First-principles data

We ran PBEsol+SOC on dicobalt silicide (P63/mmc, No. 194) and found that its DOS within ~0.2 eV of EF is 0.893 states/eV per atom. When GaP3 (R-3m) is calculated with HSE06 (remark: doubtful: it includes the strain energy of another functional's geometry), the formation enthalpy is -0.10 eV/atom. When Y2Si3 (Imm2, No. 44) is calculated with GGA-PBEsol, the computed Eg is 0.00 eV. When KCdP (P4/nmm, No. 129) is calculated with GGA-PBEsol, the B0 is 33 GPa. We ran HSE06 on HfTiPd (P4/nmm, No. 129) and found that its DOS within ~0.2 eV of EF is 0.510 states/eV per atom, its isotropic shear modulus μ (Hill approximation) is 62.35 GPa, its E_VRH is 163.8 GPa, its single-crystal elastic constant C11 is 248.1 GPa, its single-crystal elastic constant C12 is 81.53 GPa and its single-crystal elastic constant C13 is 122.7 GPa. When Rh10SnPb (C2/m, No. 12) (uniaxial [100] strain of +2%) is calculated with GGA-PBEsol, the lowest optical phonon frequency at Γ (imaginary shown as negative) is 79.01 cm^-1. When In2BiSbSe4Te2 (Cm, No. 8) is calculated with PBEsol0, the computed Eg is 1.06 eV. When Ir2Hg5 (C2/m, No. 12) (at the lattice parameters of Ir2Ag5) is calculated with r²SCAN, the average nearest-neighbor distance is 2.756 Å and the average distance from the Hg site to its 12 nearest neighbors is 2.870 Å. We ran r²SCAN on Nb3CuAu2Zn6 (Cmmm, No. 65) and found that its DOS within ~0.4 eV of EF is 0.380 states/eV per atom. When SrCoAl6 (P4/mmm, No. 123) is calculated with LDA, the DOS within ~0.2 eV of EF is 0.395 states/eV per atom. When Ca2SF2 (P-3m1, No. 164) ([0001], [1-100] shear strain component = +3%) is calculated with LDA, the computed min. direct gap is 3.388 eV. When BaIn2AgZn (I4mm, No. 107) is calculated with GGA-PBEsol, the lowest optical phonon frequency at Γ (imaginary shown as negative) is 72.38 cm^-1. When Cs2HfCl4Br2 (C2/m, No. 12) ((100) in-plane biaxial strain of +3%, no out-of-plane cell relaxation) is calculated with r²SCAN, the average nearest-neighbor distance is 2.786 Å, the min. Br–1NN distance is 2.631 Å and the maximum first-shell bond length around bromine is 2.631 Å. When Sn3Si7 (I-4m2, No. 119) is calculated with LDA, the volume is 23.5 Å3/atom. We ran GGA-PBEsol on LaHg3Al (I4mm) and found that its lowest optical phonon frequency at Γ (imaginary shown as negative) is 33.92 cm^-1. When ZnHgC4N4Se3S (P1) is calculated with MACE-MPA-0 (machine-learned potential) (remark: doubtful: it relaxed to a cell whose proportions differ from the given one's by over 8%), the formation enthalpy is 0.10 eV/atom.